First-principles data

ωB97M-V//ωB97X-D3(BJ) predicts that the gas-phase dissociative electron attachment e⁻ + AlH(SMe) → AlH⁻ + SMe (remark: not checked against measurements) has a 0 K thermochemical limit for the reaction of 2.18 eV.
r2SCAN+rVV10 predicts that a short-circuited metal-insulator-metal stack (metal: Ir(110), insulator: wurtzite Al0.67Sc0.33N(0001)) (8 cation planes thick, ordered alloy with zigzag chains of the rarer cation, fcc Ir strained to fit the film, abrupt single-domain model, at the interface that the polarization points toward) (remark: not checked against measurements) has a d(outermost film cations–first electrode plane) of 1.98 Å, a buckling of the interfacial electrode plane of 0.22 Å, a Bader charge per unit area of the electrode half nearer the interface of -5.14 e/nm², an average Bader charge of the film's outermost N atoms of -2.12 e and a maximum height of the film's N atoms above its outermost cation plane of -0.31 Å.
PW6B95-D3(BJ)//ωB97X-D3(BJ) predicts that the reactant complex of the gas-phase ligand exchange Ir(CH2CHCH2)(CO)3 + BH3 → IrH(CO)3 + BH2CH2CHCH2 (singlet) (remark: not checked against measurements) has an enthalpy at 298 K with respect to the infinitely separated reactants of -50.2 kJ/mol.
transition-state theory on r2SCAN+rVV10 predicts that the reaction Zr-O + H2O → Zr-OH + H-O of one molecule with one Zr-O bond in amorphous ZrSiO4 (at one 2.09 Å bond picked for a low transition state, with the attacked Zr bonded to 5 O, and the leaving O to 3 Zr at angles of 98° and 149° to the bond) (remark: not checked against measurements; a learned potential made the glass; other bonds change too; the search is unsure in glasses with a metal; the attacked bond doesn't fully break; no tunnelling or back reaction) has a common logarithm of the rate constant in s⁻¹ at T = 400 °C, given a molecule neighboring the bond of 10.9, a log10(r/s⁻¹) for the per-bond rate r at 400 °C and an equilibrium gas pressure of 1 bar of 10.9, a common logarithm of the rate constant in s⁻¹ at T = 900 °C, given a molecule neighboring the bond of 11.9 and a log10(r/s⁻¹) for the per-bond rate r at 900 °C and an equilibrium gas pressure of 1 bar of 9.0.
ωB97M-V//r2SCAN+rVV10 predicts that the reaction O-H* + Ru(C6H6)(chd) → O-Ru(C6H6)(chd·H)* (Ru(C6H6)(chd) = (benzene)(1,3-cyclohexadiene)ruthenium) at a full inhibitor layer of bis(dimethylamino)dimethylsilane (bound by SiMe2(NMe2)2 + H* → SiC4H12N* + C2H7N; 0.7 per nm²) on SiOCH, modeled as methylated amorphous SiO2 with 2.8 Si-CH3 and 1.4 OH per nm² (supercell area of 1.45 nm²) (remark: not checked against measurements; one patch of a glass that a learned potential made; the slab may have a lower form) has a final-state energy with products adsorbed, relative to reactants at infinite separation of -0.30 eV.
ωB97M-V//r2SCAN+rVV10 predicts that the reaction [C2H3O2]* + HfCl4 → Cl* + [C2H3O2]HfCl3* at a full inhibitor layer of acetic acid (bound by AcOH + OH* → C2H3O2* + H2O; 3.9 per nm²), less one molecule per cell, on a-Ta2O5 with a surface OH coverage of 4.7 per nm² (supercell area of 1.27 nm²) (remark: not checked against measurements; in the adsorbed product the ligand only bridges to the surface; one patch of a glass that a learned potential made; the slab has a lower form) has a final-state energy with products adsorbed, relative to reactants at infinite separation of -2.17 eV.
DFT (PBEsol) predicts that randomly placed Mo atoms on Al sites in ruthenium aluminide (RuAl) (Pm-3m) (11.8 defects per 100 lattice sites, i.e. 24% of the Al sublattice) has a mass per unit volume of 8.87 g/cm^3 and a volume change relative to the perfect crystal with the same number of lattice sites (uncertainty at least 0.5 percentage points) of 2.4 %.
transition-state theory on rev-vdW-DF2//r2SCAN+rVV10 predicts that the reaction AcOH → OAc* + H* (by O-H scission, opening one of the surface's Si-N bonds; AcOH = acetic acid) on OH- and NH-terminated β-Si3N4(0001) (6.0 OH/nm², 6.0 NH/nm²) (1.50 nm² supercell, gas pressure 10 Pa) (remark: this method missed its lab check on sticking probabilities; a higher saddle may lie on the way; a lower path may exist; the product can fall back, so it assumes a further step that takes 1 s; the slab has a lower form; with estimated vibrations) has a base-10 logarithm of the per-site net rate in s⁻¹ at 150 °C, assuming no competing reactions of -24.0, a base-10 logarithm of the per-site net rate in s⁻¹ at 250 °C, assuming no competing reactions of -22.2, a base-10 logarithm of the per-site net rate in s⁻¹ at 350 °C, assuming no competing reactions of -20.9 and a base-10 logarithm of the per-site net rate in s⁻¹ at 450 °C, assuming no competing reactions of -19.9.